DFT results

Within r2SCAN+rVV10, brucite Mg(OH)2 (P-3m1) is found to have a magnitude of C_Q(O) of 7.94 MHz, a maximum oxygen nuclear quadrupole resonance (NQR) frequency of 2.38 MHz, a main component V_zz of the EFG tensor at H of 4.42 ×10²¹ V/m², a H quadrupolar asymmetry parameter η_Q of 0.00, a magnitude of C_Q(H) of 0.305 MHz and a maximum hydrogen nuclear quadrupole resonance (NQR) frequency of 0.229 MHz.
CsN2H5 (Pnma, no. 62) was studied in r2SCAN, where its elastic tensor component C11 equals 18.3 GPa, its elastic tensor component C12 equals 10.2 GPa, its elastic tensor component C13 equals 7.3 GPa, its elastic tensor component C22 equals 28.4 GPa, its elastic tensor component C23 equals 10.3 GPa and its elastic tensor component C33 equals 28.2 GPa.
AlBaGe3 (Fmm2, no. 42) was studied in r2SCAN, where its shortest Al–Ge bond length equals 2.64 angstrom and its shortest Ba–Ge bond length equals 3.44 angstrom.
Within r2SCAN+U shifted to the HSE06 gap, VP4O12 (P21) is found to have a n (E ∥ b, λ = 589 nm) of 1.62, a n(589 nm) at 19° from the a axis of 1.63 and an index of refraction at 589 nm for light polarized 30° from the c-axis of 1.78.